Simulation summary

* Ti2NbN3 [I4/mmm], +0.75% biaxial strain in the (001) plane: PET-OMat-S (machine-learned potential) mean atomic volume 10.3 Å3/atom